Task: estimate the r²SCAN+rVV10 result for ordered BaSe0.8S0.2 [Immm] (temperature: 300 K).
Answer: phonon frequency at which cumulative κ_lat reaches 50% of the total 45 cm⁻¹ and phonon frequency at which cumulative κ_lat reaches 90% of the total 90 cm⁻¹

Q: What does r²SCAN+SOC give for Sc4O4Se3 [Amm2] (remark: The undoped crystal's own electrons and holes change the coefficient by 10 μV/K or more up to 10¹⁸ per cm³ at 900 K, and the second set's often at heavier doping and lower temperature too. Those values hang on the gap, and on giving electrons and holes the same relaxation time. r2SCAN usually makes a gap too narrow. HSE06 gives these bands a gap of 1.39 eV)?
A: The 600 K thermoelectric power (TEP) without doping is -254 μV/K and the 900 K thermoelectric power (TEP) without doping is -120 μV/K.

Q: What does r²SCAN+rVV10 give for Mn3PS8 [R-3m] (temperature: 300 K)?
A: The κ_L,a is 46 W/(m·K), the lattice thermal conductivity along the b axis is 46 W/(m·K) and the κ_L along c is 3.0 W/(m·K).

Task: estimate the r2SCAN result for HfMgO3 [R-3] (temperature: 600 K).
Answer: percentage ratio of third-order to harmonic forces under classical thermal sampling 20, four-phonon scattering as a percentage of all scattering of heat-carrying phonons 8 and Wigner coherence term as a percentage of total κ_L 12